{"compound": "AsGaSe2Te", "space_group": "R3m", "system": "on the lattice of InGaSe2Te", "method": "PBE+D3(BJ)", "mean nearest-neighbour distance [angstrom]": 2.717, "mean distance d_avg of the 6 nearest atoms from the As site [angstrom]": 2.758}
{"compound": "ZrV4N5", "space_group": "R-3m", "system": "on the lattice of ZrTi4N5", "method": "PBE", "mean nearest-neighbour distance [angstrom]": 2.135, "mean distance d_avg of the 6 nearest atoms from the V site [angstrom]": 2.133}
{"compound": "La2YLuO6", "space_group": "Pm", "system": "on the lattice of La2YScO6", "method": "PBE", "mean nearest-neighbour distance [angstrom]": 2.188, "mean distance d_avg of the 5 nearest atoms from the Lu site [angstrom]": 2.157}
{"compound": "HfVS2Se2", "system": "sheet", "method": "PBEsol", "mean nearest-neighbour distance [angstrom]": 2.441, "z_max − z_min of the atomic positions [angstrom]": 3.091, "lattice constant a [angstrom]": 3.452, "lattice parameter b [angstrom]": 5.990, "mean distance d_avg of the 6 nearest atoms from the V site [angstrom]": 2.450}
{"compound": "Cr2PBr2I", "space_group": "Pmm2", "system": "+4.5% shear strain between [100] and [001]", "method": "rev-vdW-DF2", "mean nearest-neighbour distance [angstrom]": 2.487, "minimum first-shell coordination distance d_min of P [angstrom]": 2.330, "longest P bond length in the first coordination shell [angstrom]": 2.339}
{"compound": "MgHgCl4", "system": "two-dimensional crystal", "method": "PBE", "mean nearest-neighbour distance [angstrom]": 2.573, "z_max − z_min of the atomic positions [angstrom]": 2.892, "lattice constant a [angstrom]": 3.797, "lattice parameter b [angstrom]": 6.692, "mean distance d_avg of the 6 nearest atoms from the Hg site [angstrom]": 2.712}
{"compound": "ScSbTe3", "system": "two-dimensional crystal", "method": "PBEsol", "mean nearest-neighbour distance [angstrom]": 2.914, "z_max − z_min of the atomic positions [angstrom]": 7.061, "lattice constant a [angstrom]": 4.171, "mean distance d_avg of the 6 nearest atoms from the Sc site [angstrom]": 2.928}
{"compound": "Co2NiCu2", "space_group": "Imm2", "system": "+1% biaxial strain in the (010) plane, other dimensions held", "method": "PBEsol", "mean nearest-neighbour distance [angstrom]": 2.452, "minimum first-shell coordination distance d_min of Cu [angstrom]": 2.451, "longest Cu bond length in the first coordination shell [angstrom]": 2.519}
{"compound": "Pt4SiGe3", "space_group": "R3", "system": "on the lattice of Ni4SiGe3", "method": "PBE", "mean nearest-neighbour distance [angstrom]": 2.421, "mean distance d_avg of the 13 nearest atoms from the Pt site [angstrom]": 2.704}
{"compound": "In2Sb2SeTe5", "space_group": "Cm", "system": "on the lattice of Bi2Sb2SeTe5", "method": "PBE+D3(BJ)", "mean nearest-neighbour distance [angstrom]": 2.937, "mean distance d_avg of the 6 nearest atoms from the In site [angstrom]": 3.042}
{"compound": "As2ScSbSe2Te4", "system": "two-dimensional crystal", "method": "PBE", "mean nearest-neighbour distance [angstrom]": 2.736, "z_max − z_min of the atomic positions [angstrom]": 7.191, "lattice constant a [angstrom]": 4.023, "lattice parameter b [angstrom]": 7.313, "avg. 1NN shell distance (As site) [angstrom]": 2.801}
{"compound": "NbW2Mo", "space_group": "Imm2", "system": "+3.6% shear strain between [001] and [100]", "method": "PBE", "mean nearest-neighbour distance [angstrom]": 2.713, "minimum first-shell coordination distance d_min of W [angstrom]": 2.705, "longest W bond length in the first coordination shell [angstrom]": 2.844}
{"compound": "TiSnS2Se2", "space_group": "Cm", "system": "-3.6% uniaxial strain along [100], other dimensions held", "method": "PBE", "mean nearest-neighbour distance [angstrom]": 2.478, "minimum first-shell coordination distance d_min of S [angstrom]": 2.325, "longest S bond length in the first coordination shell [angstrom]": 2.677}
{"compound": "K2TaNbO6", "space_group": "P4/mmm", "system": "+2% biaxial strain in the (001) plane, other dimensions held", "method": "PBEsol", "mean nearest-neighbour distance [angstrom]": 2.179, "minimum first-shell coordination distance d_min of Nb [angstrom]": 1.992, "longest Nb bond length in the first coordination shell [angstrom]": 2.034}
{"compound": "TiZrS2Se2", "space_group": "P-3m1", "system": "on the lattice of HfZrS2Se2", "method": "PBE+D3(BJ)", "mean nearest-neighbour distance [angstrom]": 2.581, "mean distance d_avg of the 6 nearest atoms from the Ti site [angstrom]": 2.486}
{"compound": "SbI3", "space_group": "P63", "system": "-3.6% uniaxial strain along [11-20], other dimensions held", "method": "r2SCAN+D3(BJ)", "mean nearest-neighbour distance [angstrom]": 2.811, "minimum first-shell coordination distance d_min of I [angstrom]": 2.807, "longest I bond length in the first coordination shell [angstrom]": 3.401}
{"compound": "TiTaRuCo", "space_group": "Pmmm", "system": "on the lattice of TiTaRuAl", "method": "PBEsol", "mean nearest-neighbour distance [angstrom]": 2.680, "mean distance d_avg of the 14 nearest atoms from the Co site [angstrom]": 2.880}
{"compound": "ZnSiAsSb", "space_group": "R3m", "system": "+1% biaxial strain in the (0001) plane, other dimensions held", "method": "PBE", "mean nearest-neighbour distance [angstrom]": 2.540, "minimum first-shell coordination distance d_min of As [angstrom]": 2.513, "longest As bond length in the first coordination shell [angstrom]": 2.583}
{"compound": "Ge2SiN4", "space_group": "Cc", "system": "+3.6% shear strain between [100] and [010]", "method": "PBE", "mean nearest-neighbour distance [angstrom]": 1.792, "minimum first-shell coordination distance d_min of Si [angstrom]": 1.749, "longest Si bond length in the first coordination shell [angstrom]": 1.798}
{"compound": "WMoS4", "system": "two-dimensional crystal, +0.75% biaxial strain in its plane", "method": "PBEsol", "mean nearest-neighbour distance [angstrom]": 2.399, "z_max − z_min of the atomic positions [angstrom]": 3.111, "minimum first-shell coordination distance d_min of Mo [angstrom]": 2.399, "longest Mo bond length in the first coordination shell [angstrom]": 2.404}
{"compound": "divanadium hydride (V2H)", "space_group": "I4_1/amd", "system": "+2% biaxial strain in the (100) plane, other dimensions held", "method": "PBE", "mean nearest-neighbour distance [angstrom]": 1.835, "minimum first-shell coordination distance d_min of H [angstrom]": 1.834, "longest H bond length in the first coordination shell [angstrom]": 1.835}
{"compound": "Mo6IrPt", "space_group": "Pm-3", "system": "+3.38% shear strain between [110] and [001]", "method": "PBE", "mean nearest-neighbour distance [angstrom]": 2.561, "minimum first-shell coordination distance d_min of Ir [angstrom]": 2.771, "longest Ir bond length in the first coordination shell [angstrom]": 2.815}
{"compound": "GaTa", "space_group": "Cmmm", "system": "+3% uniaxial strain along [010], other dimensions held", "method": "PBE", "mean nearest-neighbour distance [angstrom]": 2.771, "minimum first-shell coordination distance d_min of Ga [angstrom]": 2.771, "longest Ga bond length in the first coordination shell [angstrom]": 3.106}
{"compound": "Sr4ZrTi3O12", "space_group": "Pmmm", "system": "+1% biaxial strain in the (010) plane, other dimensions held", "method": "r2SCAN", "mean nearest-neighbour distance [angstrom]": 2.125, "minimum first-shell coordination distance d_min of Zr [angstrom]": 2.017, "longest Zr bond length in the first coordination shell [angstrom]": 2.085}
{"compound": "CrMoN2", "space_group": "R-3m", "system": "on the lattice of CrNbN2", "method": "PBEsol", "mean nearest-neighbour distance [angstrom]": 2.088, "mean distance d_avg of the 6 nearest atoms from the Mo site [angstrom]": 2.170}
{"compound": "MnFeCo2Ni4", "space_group": "Pmm2", "system": "+3% shear strain between [010] and [001]", "method": "PBEsol", "mean nearest-neighbour distance [angstrom]": 2.423, "minimum first-shell coordination distance d_min of Mn [angstrom]": 2.435, "longest Mn bond length in the first coordination shell [angstrom]": 2.532}
{"compound": "Sn3MgO4", "system": "two-dimensional crystal, +1.5% biaxial strain in its plane", "method": "PBEsol", "mean nearest-neighbour distance [angstrom]": 2.103, "z_max − z_min of the atomic positions [angstrom]": 2.321, "longest Sn bond length in the first coordination shell [angstrom]": 2.261}
{"compound": "SnPb3", "space_group": "Fm-3m", "system": "on the lattice of ZnPb3", "method": "PBE", "mean nearest-neighbour distance [angstrom]": 3.344, "mean distance d_avg of the 8 nearest atoms from the Sn site [angstrom]": 3.344}
{"compound": "WMoS2Se2", "space_group": "Cm", "system": "+1% biaxial strain in the (100) plane, other dimensions held", "method": "PBE+D3(BJ)", "mean nearest-neighbour distance [angstrom]": 2.452, "minimum first-shell coordination distance d_min of Mo [angstrom]": 2.411, "longest Mo bond length in the first coordination shell [angstrom]": 2.537}
{"compound": "Ta2Pt2SSe7", "space_group": "Pm", "system": "+2.25% biaxial strain in the (001) plane, other dimensions held", "method": "PBE+D3(BJ)", "mean nearest-neighbour distance [angstrom]": 2.511, "minimum first-shell coordination distance d_min of Pt [angstrom]": 2.406, "longest Pt bond length in the first coordination shell [angstrom]": 3.111}
{"compound": "MnGa2Al", "space_group": "Fm-3m", "system": "on the lattice of MnPt2Al", "method": "PBE", "mean nearest-neighbour distance [angstrom]": 2.683, "mean distance d_avg of the 8 nearest atoms from the Ga site [angstrom]": 2.683}
{"compound": "AuScSe2", "space_group": "P3m1", "system": "on the lattice of AuAlSe2", "method": "PBEsol", "mean nearest-neighbour distance [angstrom]": 2.580, "mean distance d_avg of the 4 nearest atoms from the Sc site [angstrom]": 2.605}